optB86b-vdW predicts that a WS₂ monolayer on a polar α-In₂Se₃ monolayer ((√7×√7)R19° on (2×2) supercells, strain on the polar layer, polarization reversed from away from WS₂ to toward WS₂) (remark: not checked against measurements) has an electrostatic potential step change, top minus bottom vacuum of 2.027 V, a Δ[E_CBM(WS₂) − E_CBM(polar layer)] of -0.919 eV and a change in the atom-averaged electrostatic potential difference V(WS₂) − V(polar layer) of 0.943 V.